First-principles data

galena (PbS) [Fm-3m], Sr on Pb's site, with the pure elements as reservoirs | r2SCAN+rVV10 with HSE06 band edges (remark: not checked against measurements) | midgap formation energy -3.57 eV | favored charge state for the Fermi level at the gap center 0.00 e
luzonite-type Ga₀.₇₅Al₀.₂₅As, substitutional tungsten impurity at the gallium site, ordered alloy, elemental reference states for all atomic chemical potentials | rev-vdW-DF2 with HSE06 band edges (remark: not checked against measurements) | midgap formation energy 3.66 eV | favored charge state for the Fermi level at the gap center 1 e
MgZn3Se4 [P-43m], Be on Zn's site, an ordered alloy, with the pure elements as reservoirs | rev-vdW-DF2 with HSE06 band edges (remark: not checked against measurements) | midgap formation energy -0.14 eV | favored charge state for the Fermi level at the gap center 0.00 e
ordered GeSe₀.₇₅S₀.₂₅ [P1̄], substitutional sodium impurity at the germanium site, ordered alloy, Wyckoff site 2i with 1 S and 2 Se neighbors at an average distance of 2.53 Å, chemical potentials of the pure elements | rev-vdW-DF2 with HSE06 band edges (remark: not checked against measurements) | midgap formation energy -1.28 eV | favored charge state for the Fermi level at the gap center -1 e
ordered AlSb₀.₅As₀.₅ [P4̄m2], substitutional potassium impurity at the aluminum site, ordered alloy, elemental reference states for all atomic chemical potentials | r2SCAN+rVV10 with HSE06 band edges (remark: not converged with the cell's size; not checked against measurements) | midgap formation energy 2.67 eV | favored charge state for the Fermi level at the gap center 0.00 e
rhombohedral BaTiO₃, nickel interstitial defect, Δμi = 0 for all elements, relative to the elemental phases | hybrid DFT (HSE06) (remark: a lower state may be missing; a hybrid suits this metal reservoir poorly; not checked against measurements) | midgap formation energy 1.24 eV | favored charge state for the Fermi level at the gap center 2 e | E_f(q = +3, EF = E_VBM) -3.69 eV | E_f(q = +2, EF = E_VBM) -2.92 eV | E_f(q = +1, EF = E_VBM) -0.11 eV | E_f(q = 0, EF = E_VBM) 3.61 eV
Ga3AlP4 [P-43m], B on Al's site, an ordered alloy, with the pure elements as reservoirs | hybrid DFT (HSE06) (remark: not checked against measurements) | midgap formation energy 1.73 eV | favored charge state for the Fermi level at the gap center 0.00 e | E_f(q = 0, EF = E_VBM) 1.73 eV
Mg3CdTe4 [P-43m], interstitial Ru, an ordered alloy, with the pure elements as reservoirs | hybrid DFT (HSE06) (remark: a lower state may be missing; a hybrid suits this metal reservoir poorly; not checked against measurements) | midgap formation energy 2.48 eV | favored charge state for the Fermi level at the gap center 1 e | E_f(q = +2, EF = E_VBM) 0.71 eV | E_f(q = +1, EF = E_VBM) 1.10 eV | E_f(q = 0, EF = E_VBM) 2.70 eV | E_f(q = -1, EF = E_VBM) 5.27 eV
BiSbTe₃ [P2/m], substitutional boron impurity at the tellurium site, ordered alloy, 2n site, 1 Sb + 2 Bi nearest neighbours at a mean 3.04 Å, elemental reservoirs | rev-vdW-DF2 with HSE06 band edges (remark: an unsure finite-size correction; not checked against measurements) | midgap formation energy 3.50 eV | favored charge state for the Fermi level at the gap center -1 e
ordered AlSb₀.₁₂₅As₀.₈₇₅ [F4̄3m], substitutional selenium impurity at the arsenic site, ordered alloy, Wyckoff 24g, coordinated by 4 Al at an average 2.47 Å, chemical potentials set to the elemental phases (all Δμ = 0) | hybrid DFT (HSE06) (remark: not checked against measurements) | midgap formation energy -0.35 eV | favored charge state for the Fermi level at the gap center 1 e | E_f(q = +1, EF = E_VBM) -1.19 eV
zircon-type ZrSiO₄, substitutional strontium impurity at the silicon site, Δμi = 0 for all elements, relative to the elemental phases | r2SCAN with HSE06 band edges (remark: not converged with the cell's size; not checked against measurements) | midgap formation energy 6.91 eV | favored charge state for the Fermi level at the gap center -2 e
CuAu-ordered GaAlAs2 [P-4m2], interstitial Pd, an ordered alloy, with the pure elements as reservoirs | hybrid DFT (HSE06) (remark: a lower state may be missing; a hybrid suits this metal reservoir poorly; not checked against measurements) | midgap formation energy 0.65 eV | favored charge state for the Fermi level at the gap center 0.00 e | E_f(q = +1, EF = E_VBM) 0.57 eV | E_f(q = 0, EF = E_VBM) 0.65 eV
ordered Hf₀.₅Zr₀.₅O₂ [P1̄], substitutional cerium impurity at the zirconium site, ordered alloy, elemental reference states for all atomic chemical potentials | r2SCAN with HSE06 band edges (remark: not checked against measurements) | midgap formation energy 0.95 eV | favored charge state for the Fermi level at the gap center 0.00 e
Si₂CN₄ [Aea2], substitutional zirconium impurity at the carbon site, Δμi = 0 for all elements, relative to the elemental phases | r2SCAN with HSE06 band edges (remark: not converged with the cell's size; not checked against measurements) | midgap formation energy -0.26 eV | favored charge state for the Fermi level at the gap center 0.00 e
ordered Ga₀.₅Al₀.₅Sb [P4̄m2], substitutional manganese impurity at the gallium site, ordered alloy, elemental reference states for all atomic chemical potentials | hybrid DFT (HSE06) (remark: a hybrid suits this metal reservoir poorly; not checked against measurements) | midgap formation energy -0.06 eV | favored charge state for the Fermi level at the gap center -1 e | E_f(q = 0, EF = E_VBM) 0.37 eV | E_f(q = -1, EF = E_VBM) 0.48 eV
ordered Ga₀.₂₅Al₀.₇₅P [P4̄3m], substitutional magnesium impurity at the aluminum site, ordered alloy, elemental reference states for all atomic chemical potentials | rev-vdW-DF2 with HSE06 band edges (remark: not checked against measurements) | midgap formation energy 0.76 eV | favored charge state for the Fermi level at the gap center -1 e
ordered Ga₀.₈₇₅Al₀.₁₂₅As [F4̄3m], substitutional indium impurity at the aluminum site, ordered alloy, elemental reference states for all atomic chemical potentials | hybrid DFT (HSE06) (remark: not checked against measurements) | midgap formation energy 0.73 eV | favored charge state for the Fermi level at the gap center 0.00 e | E_f(q = 0, EF = E_VBM) 0.73 eV
ordered In₀.₂₅Al₀.₇₅P [P4̄3m], fluorine interstitial defect, ordered alloy, elemental reference states for all atomic chemical potentials | rev-vdW-DF2 with HSE06 band edges (remark: a lower state may be missing; not checked against measurements) | midgap formation energy -2.75 eV | favored charge state for the Fermi level at the gap center -1 e
α-quartz GeO2 [P3121], Gd on Ge's site, with the pure elements as reservoirs | rev-vdW-DF2 with HSE06 band edges (remark: not converged with the cell's size; the guest's 4f shell is frozen; not checked against measurements) | midgap formation energy -2.00 eV | favored charge state for the Fermi level at the gap center -1 e
rhombohedral AlF₃, potassium interstitial defect, Δμi = 0 for all elements, relative to the elemental phases | rev-vdW-DF2 with HSE06 band edges (remark: a lower state may be missing; not checked against measurements) | midgap formation energy -0.75 eV | favored charge state for the Fermi level at the gap center 1 e
wurtzite CdS, substitutional scandium impurity at the cadmium site, Δμi = 0 for all elements, relative to the elemental phases | hybrid DFT (HSE06) (remark: a hybrid suits this metal reservoir poorly; not checked against measurements) | midgap formation energy -3.17 eV | favored charge state for the Fermi level at the gap center 1 e | E_f(q = +1, EF = E_VBM) -4.29 eV
wurtzite CdSe [P63mc], Mn on Cd's site, with the pure elements as reservoirs | hybrid DFT (HSE06) (remark: a hybrid suits this metal reservoir poorly; not checked against measurements) | midgap formation energy -1.15 eV | favored charge state for the Fermi level at the gap center 0.00 e | E_f(q = 0, EF = E_VBM) -1.15 eV
rhombohedral Bi₂Te₃ [R3̄m], substitutional oxygen impurity at the tellurium site, using pure-element chemical potentials, for the 6c site with 3 Bi and 2 Te contacts averaging 3.36 Å | rev-vdW-DF2 with HSE06 band edges (remark: not checked against measurements) | midgap formation energy -0.68 eV | favored charge state for the Fermi level at the gap center 0.00 e
β-Ga₂O₃ [C2/m], substitutional silicon impurity at the oxygen site, at the 4i position with 3 Ga nearest neighbours, average bond length 1.87 Å, with elemental reservoirs | hybrid DFT (HSE06) (remark: an unsure finite-size correction; not checked against measurements) | midgap formation energy 2.09 eV | favored charge state for the Fermi level at the gap center 6 e | E_f(q = +6, EF = E_VBM) -10.52 eV